DFT results

DFT (PBEsol) predicts that Zn6SnSSe6 (R3m) (remark: without LO-TO splitting) has a highest Γ-point phonon frequency of 301 cm-1.
DFT (r2SCAN) predicts that Sc4Te3Se (Cmmm) has a lattice constant a of 8.207 Å, a length of lattice vector b of 11.61 Å, a lattice parameter c of 4.086 Å, a mass density of 5.473 g/cm3, a mean distance to the closest neighbouring atom of 2.792 Å and a minimum distance from Sc to its nearest neighbors of 2.667 Å.